DFT results

crystal & system & method & remark & result \\
\hline
Rh_2/IrO$_2$(110) (clean surface) & most stable of the structures adsorbed flat & r²SCAN+rVV10 & may include a change of the surface itself; the thin slab distorts & shortest Rh-Rh distance in the cluster 2.50 angstrom; min. distance to a surface oxygen atom 1.95 angstrom; total Bader charge of the cluster 0.86 e; net spin magnetisation of the cluster by Hirshfeld partitioning 0.6 μ_B; adhesion energy relative to the free cluster frozen in its supported geometry (positive = bound) 6.75 eV \\
supported Rh6 cluster on SiO$_2$(101) in the α-cristobalite phase (NH$_2$ density 4.9 nm⁻²) & most stable structure that is 3D or stands on the surface & r²SCAN+rVV10 & may include a change of the surface itself; the surface is metastable, as it has a lower form & shortest Rh-Rh distance in the cluster 2.43 angstrom; min. distance to a surface nitrogen atom 2.23 angstrom; total Bader charge of the cluster -0.16 e; net spin magnetisation of the cluster by Hirshfeld partitioning 7.8 μ_B; adhesion energy relative to the free cluster frozen in its supported geometry (positive = bound) 3.23 eV \\